Compound & System & Theory & Remark & Result \\
\hline
SiO₂(101) (α-cristobalite, single SiOH: 4.9 nm⁻²) & O atom (in C9H21HfO3; bonded to C and Hf; accepting an H bond from O; one of 3 alike) of the adsorbed product of the step O-H* + Hf(OiPr)4 → O-Hf(OiPr)3* + iPrOH, adsorbed at an areal density of 0.61/nm² & PBEsol ΔSCF on r2SCAN+rVV10 geometries & its lab check passed, but had no case like this; the product may have lower forms & O 1s core ionization energy (relative to the vacuum level of the surface with no adsorbate, calibrated using one experimental peak) 536.77 eV; XPS chemical shift of O 1s from the substrate component -1.17 eV \\
bare Ru(0001) slab & O atom (in MoO2; bonded to Mo, and to Ru of the surface) of the adsorbed product of the step MoO2Cl* → MoO2* + Cl* (earlier: MoO2Cl2 dissociates at its bond to Cl), adsorbed at an areal density of 0.99/nm² & PBEsol ΔSCF on r2SCAN+rVV10 geometries & its lab check passed, but had no case like this; the product may have lower forms & O 1s binding energy (referenced to the Fermi level, calibrated to one measured line) 529.69 eV \\
hydroxylated α-Al₂O₃(0001) (15.3 bridging OH/nm²) & surface O atom (bonded to 2 Al, and to Mo of the adsorbate; 0.1 Å below the adsorbate-free surface's top heavy atom; one of 2 alike) beside the adsorbed product of the step O-H* + O-MoF5* → (O)2MoF4* + HF (earlier: MoF6 binds at O-H and loses F as HF), adsorbed at an areal density of 0.73/nm² & PBEsol ΔSCF on r2SCAN+rVV10 geometries & its lab check passed, but had no case like this; the product may have lower forms & O 1s core ionization energy (relative to the vacuum level of the surface with no adsorbate, calibrated using one experimental peak) 534.76 eV; XPS chemical shift of O 1s from the substrate component 0.42 eV \\
HfO₂(1̄11) (monoclinic, hydroxylated, 2.3 terminal OH nm⁻² + 2.3 bridging OH nm⁻²) & surface O atom (bonded to 3 Hf, and to Mo of the adsorbate; 1.5 Å below the adsorbate-free surface's top heavy atom) beside the adsorbed product of the step O-H* + MoO2Cl2 → O-MoO2Cl* + HCl, adsorbed at an areal density of 0.76/nm² & r2SCAN ΔSCF on r2SCAN+rVV10 geometries & its lab check passed, but had no case like this; the product may have lower forms & O 1s core ionization energy (relative to the vacuum level of the surface with no adsorbate, calibrated using one experimental peak) 535.19 eV; XPS chemical shift of O 1s from the substrate component -0.02 eV; O 1s core-level shift excluding final-state screening, relative to the same line of the substrate -0.01 eV; screening component of the substrate-referenced oxygen 1s binding-energy shift -0.01 eV \\